First-principles data

When YPb2VO6 (Amm2, #38) is calculated with vdW-DF, the calculated smallest direct gap is 2.718 eV. We ran PBE0@PBE on a sheet of InI (Cmcm) (3 layers) and found that its calculated smallest direct gap is 2.605 eV.